| Crystal | Case | Method | Remark | Result |
|---|---|---|---|---|
| reaction TaH3Cp2* → TaH3(Cp)* + (Cp)* on Si-terminated TaSi2(10-12) | - | rev-vdW-DF2 | this method puts whole depositions too far uphill; the surface itself rearranges | ΔE of reaction with adsorbates at infinite separation -1.11 eV |
| Ir(111) surface, no adsorbates or surface termination groups | reaction Cl* + AlMe2* → AlMe2Cl (ligand's removal by a reducing agent's fragment; following AlMe2Cl → AlMe2* + Cl*; the grafted Al is bonded to three Ir of the surface), 1.02 nm² cell | transition-state theory on r2SCAN+rVV10 | not checked against measurements; the products lie above the transition state | log10 of the rate constant in s⁻¹ at 100 °C 9.9; log10 of the rate constant in s⁻¹ at 200 °C 10.5; log10 of the rate constant in s⁻¹ at 300 °C 10.9; log10 of the rate constant in s⁻¹ at 400 °C 11.2 |